Li2Ni23O24 (space group P2/m, #10) by DFT (r2SCAN) → magnetic moment 0.04 μB per atom
Mo3MnSi8 (space group C2/m, #12) by DFT (r2SCAN) → magnetic moment 0.00 μB per atom
LiTi2Ta6Nb10C15S6 (space group P-31m, #162) by DFT (r2SCAN) → magnetic moment 0.00 μB per atom
TiTaNbC3 (space group Imm2) by DFT-LDA → magnetic moment 0.00 μB per atom